First-principles data

ordered Sc<sub>0.125</sub>In<sub>0.75</sub>Ga<sub>0.125</sub>N (#6), neutral In self-interstitial, supercell size: 32 atoms, reference: pure elements / HSE06 (remark: doubtful: it includes the strain energy of another functional's geometry) / formation energy: 7.04 eV
BaCuBi (P-6m2), neutral Bi-on-Cu antisite, 24-atom cell, from the pure elements / mBEEF (remark: doubtful: it includes the strain energy of another functional's geometry) / formation energy: 0.27 eV
Mg5VO6 (C2/m), neutral Mg vacancy (site 1 of 3), 36-atom cell, from the pure elements / PBEsol / formation energy: 1.21 eV
ZnPd<sub>2</sub>Sr (#12), neutral missing Sr atom (20-fold site), supercell size: 36 atoms, reference: pure elements / r2SCAN+SOC (remark: doubtful: it includes the strain energy of another functional's geometry) / formation energy: 1.75 eV
Pb<sub>2</sub>CsF<sub>5</sub> (#139), neutral missing F atom (2-fold site), supercell size: 32 atoms, reference: pure elements / SevenNet-0 (machine-learned potential) / formation energy: 4.07 eV
Al<sub>5</sub>GaAs<sub>3</sub>Sb<sub>3</sub> (#6), neutral Sb on the Ga site, supercell size: 48 atoms, reference: pure elements / PBEsol / formation energy: 1.76 eV
W<sub>2</sub>TaHfSi<sub>2</sub> (#42), neutral Ta on the W site, supercell size: 36 atoms, reference: pure elements / PBEsol / formation energy: -0.67 eV
Zr2Zn3 (P4/mbm), neutral Zn vacancy (4-fold site), 30-atom cell, Zr-rich / r²SCAN / formation energy: 1.89 eV
In<sub>2</sub>ZnMg<sub>6</sub> (#189), neutral In on the Mg site (13-fold site), supercell size: 27 atoms, reference: pure elements / HSE06 (remark: doubtful: it includes the strain energy of another functional's geometry) / formation energy: 0.28 eV
Bi<sub>3</sub>Ga<sub>3</sub>Y<sub>10</sub> (#189), neutral Ar in an interstitial position, supercell size: 32 atoms, reference: pure elements / PBEsol / formation energy: 2.30 eV
FeB-type HfSi (Pnma), neutral Si interstitial, 32-atom cell, Si-rich / r²SCAN / formation energy: 4.76 eV
V2Pt3Se5Te5 (P1), neutral Pt vacancy (site 1 of 3), 30-atom cell, from the pure elements / r2SCAN+D3(BJ) / formation energy: 2.00 eV
Pd<sub>5</sub>Y<sub>2</sub>Si<sub>2</sub> (#123), neutral Ar in an interstitial position, supercell size: 36 atoms, reference: pure elements / r²SCAN / formation energy: 7.82 eV
Al<sub>2</sub>InAs<sub>3</sub> (#1), neutral missing In atom (site 2 of 2), supercell size: 24 atoms, reference: pure elements / optPBE-vdW (remark: doubtful: it includes the strain energy of another functional's geometry) / formation energy: 2.51 eV
GaCoFeTi (#216), neutral missing Co atom, supercell size: 32 atoms, reference: pure elements / r²SCAN / formation energy: 2.11 eV
GaCr<sub>3</sub>Mn<sub>2</sub>S<sub>8</sub> (#166), neutral Cr on the Mn site, supercell size: 28 atoms, reference: pure elements / MACE-MPA-0 (machine-learned potential) / formation energy: 0.44 eV